Calculated properties

formula & symmetry & functional & shear modulus [GPa] & E-modulus [GPa] \\
\hline
MgGaAlO₄ & Imma, #74 & r²SCAN & 115 & 291 \\
Cs₂Sc₆Se₉ & P3̄1m, #162 & r²SCAN & 25 & 62 \\
La₂Sc₂Sn₂O & I4/mmm, #139 & r²SCAN & 45 & 113 \\
NaTh₂S₃ & P3̄m1, #164 & r²SCAN & 31 & 79 \\
ScNbFeAl3 & R-3m & r²SCAN & 93 & 223 \\
Rb₂ScInSe₄ & R3̄m, #166 & r²SCAN & 23 & 59 \\
BaCaGeO₄ & Pnma, #62 & r²SCAN & 42 & 108 \\
Mg₃Si₂Te₆ & P3̄1c, #163 & r²SCAN & 21 & 53 \\
CdZn2Sn3N6 & Pc & r2SCAN+rVV10 & 62 & 162 \\
Pd₂RhTe₂Se & Pnma, #62 & PBEsol & 20 & 58 \\
K₂ZnO₂ & Ibam, #72 & r²SCAN & 15 & 40 \\
La2OTe2 & Pnma & r²SCAN & 18 & 49 \\
Mg₃Se₂S & Cmc2₁, #36 & r2SCAN+rVV10 & 18 & 48 \\
La₄ON & P4/nmm, #129 & r²SCAN & 38 & 92 \\
Ba₈Hf₆O₁₉ & P4/mmm, #123 & r²SCAN & 77 & 193 \\
Li6MgZnP & P3m1 & r²SCAN & 14 & 37 \\
YZrBe₂Si₂ & P3̄m1, #164 & r²SCAN & 105 & 243 \\
Ru₃Pt & Pmma, #51 & r²SCAN & 145 & 377 \\
Dy₃Os₄Zn₅Al₇ & P6₃/mmc, #194 & r²SCAN & 52 & 137 \\
RaPb₂TeSe₂ & P3̄m1, #164 & r2SCAN+rVV10 & 24 & 62 \\
TaNiPd & P4/nmm & r²SCAN & 70 & 191 \\
SrLaCo₂N₂ & P4₂/nnm, #134 & r²SCAN & 49 & 129 \\
Cs₆GaAl₃As₂Se₆ & P2₁, #4 & r2SCAN+rVV10 & 11 & 28 \\
BaB₂S & P4/mmm, #123 & r²SCAN & 41 & 102 \\